DFT results

[DFT-HSE06] Ca10(O2)(PO4)6 (P-3): theoretical minimum vertical gap between the valence and conduction bands = 5.10 eV, theoretical band gap with SOC = 5.08 eV
[r2SCAN+rVV10 shifted to the HSE06 gap] C4H6N2O4S (P-1): principal refractive index at 589 nm (46° from b) = 1.55, index of refraction at 589 nm for light polarized 17° from the c-axis = 1.81, principal refractive index at 589 nm (37° from a) = 1.85
[r2SCAN+rVV10] Ca5In2Sb6 (Pbam): atomic volume = 30.2 A^3/atom
[DFT-r2SCAN] ScNbCo2Sb2 (Pmn21): r2SCAN gap without SOC = 0.94 eV
[r2SCAN+rVV10] ordered Mg0.5Hg0.5Se (Pmn2_1): shear modulus μ = 14.2 GPa, elastic modulus (E) = 39.0 GPa, Poisson ratio (ν) = 0.37, ρ = 5.79 g/cm³, bulk modulus = 50.8 GPa, universal anisotropic index = 0.27
[DFT-r2SCAN] Ti3Au2Al (P4/mmm): Drude plasma energy ħΩ_p = 4.58 eV, rms electron group velocity at E_F = 4.87 ×10⁵ m/s, ρ_0λ product = 12.5 ×10⁻¹⁶ Ω m², min. plasma freq. = 2.91 eV, largest principal plasma frequency = 5.22 eV, resistivity × MFP along the best axis = 9.84 ×10⁻¹⁶ Ω m²
[DFT-r2SCAN] Nb4MoIr5 (P4/mmm): imaginary part of the dielectric constant due to interband transitions at 3 eV = 28, imaginary part of the dielectric constant due to interband transitions at 5 eV = 14
[DFT-r2SCAN] Sr2Cu4BiAs3 (P-4m2): wavelength of the dip in reflectivity = 630 nm, R at the reflectance dip = 29 %
[DFT-r2SCAN] La5CoGa2 (Pbam): real part of the dielectric constant at a wavelength of 633 nm = -1.2, ε_2 at 633 nm = 21
[DFT-r2SCAN] KPrP4O12 (C2/c): electron effective mass along b = 0.51 m_e, effective mass m_n* for electrons 9° away from the a axis = 0.54 m_e, electron effective mass in a direction tilted 9 degrees from the perpendicular to the ab plane = 0.57 m_e
[DFT-r2SCAN] Ti6WAl5 (Cmmm): principal component of the electric field gradient at the tungsten site = 20.1 ×10²¹ V/m², quadrupole asymmetry parameter for tungsten = 0.62
[r2SCAN+rVV10] C7H3N2O6Rb (C2/c): Rb 4p orbital occupancy per atom = 6.0, band center ε_4p − E_VBM of occupied Rb states = -8.46 eV, C 2p orbital occupancy per atom = 2.5, band center ε_2p − E_VBM of occupied C states = -4.99 eV, O 2p orbital occupancy per atom = 4.5, band center ε_2p − E_VBM of occupied O states = -3.14 eV